First-principles data

At the MGGAC level, the (100) facet of CaMgAg₅ (I4̄m2, tetragonal) (d_slab = 7.1 Å) shows a work function of 4.0 eV.